Simulation summary

CH₂CHNCH₂ adsorbed on the Al-terminated NiAl(100) surface was studied in optB88-vdW//rev-vdW-DF2 (remark: the same calculation in rev-vdW-DF2 missed its lab check on binding energies), where its ΔG_ads (harmonic approximation, 200 °C, 10 Pa) equals -1.99 eV, its ΔG_ads (harmonic approximation, 300 °C, 10 Pa) equals -1.69 eV and its ΔG_ads (harmonic approximation, 400 °C, 10 Pa) equals -1.40 eV.
Within r2SCAN+rVV10//rev-vdW-DF2, AlCp adsorbed on Al/Ru-terminated RuAl(110) (remark: the same calculation in rev-vdW-DF2 missed its lab check on binding energies; an adsorbate's ring lies on the surface, and has nearly left its metal; the slab's lower magnetic state isn't used) is found to have a ΔG_ads (harmonic approximation, 200 °C, 10 Pa) of -1.99 eV, a ΔG_ads (harmonic approximation, 300 °C, 10 Pa) of -1.71 eV and a ΔG_ads (harmonic approximation, 400 °C, 10 Pa) of -1.44 eV.